Calculated properties

Q: What does PBE+U give for KTmCoF₆ in P321, No. 150?
A: The lattice parameter a is 9.594 angstrom and the c lattice constant is 5.605 angstrom.